Calculated properties

beta-SiC, silicon interstitial, 3C polytype, charge +3, spin 1/2, about C3v symmetry, nucleus: Si with 4 C at 1.81 to 2.00 Å and 1 Si at 2.38 Å, 2.38 Å from the atom with the most spin, mean of 3 alike by HSE06 (remark: the cell is far too small for this state; the isotropic part lacks core polarization) => A_iso(²⁹Si) -1.35 MHz, anisotropic ²⁹Si hyperfine constant b (A∥ = a + 2b) -0.42 MHz
diamond cubic Si [Fd-3m], Bi on Si's site next to interstitial Si, charge 0, spin 1/2, about Cs symmetry, nucleus: Si with 4 Si at 2.29 to 2.36 Å, 3.69 Å from the atom with the most spin, mean of 2 alike by DD-PBE0 on HSE06 geometries (remark: the isotropic part lacks core polarization) => A_iso(²⁹Si) -33.7 MHz, anisotropic ²⁹Si hyperfine constant b (A∥ = a + 2b) -1.55 MHz
zinc-blende SiGe [F-43m], defect pair of a silicon-site vacancy and tin at the germanium position, an ordered alloy, charge +1, spin 1/2, about Cs symmetry, nucleus: Si with 4 Ge at 2.40 Å, 6.09 Å from the atom with the most spin, mean of 2 alike by r2SCAN on HSE06 geometries (remark: sensitive to the k-mesh; the isotropic part lacks core polarization) => A_iso(²⁹Si) -8.10 MHz, anisotropic ²⁹Si hyperfine constant b (A∥ = a + 2b) -1.87 MHz
beta-Si3N4, defect pair of germanium at the silicon position and carbon at the silicon position, charge +1, spin 1/2, about C1 symmetry, nucleus: Si with 4 N at 1.73 Å, 1.73 Å from the atom with the most spin by DD-PBE0 on HSE06 geometries (remark: the isotropic part lacks core polarization) => A_iso(²⁹Si) 31.7 MHz, anisotropic ²⁹Si hyperfine constant b (A∥ = a + 2b) 0.55 MHz
hafnon (HfSiO4), defect pair of titanium at the hafnium position and aluminum at the silicon position, charge 0, spin 1/2, about Cs symmetry, nucleus: Si with 4 O at 1.61 to 1.64 Å, 3.88 Å from the atom with the most spin by r2SCAN on HSE06 geometries (remark: the isotropic part lacks core polarization) => A_iso(²⁹Si) 1.26 MHz, anisotropic ²⁹Si hyperfine constant b (A∥ = a + 2b) -0.19 MHz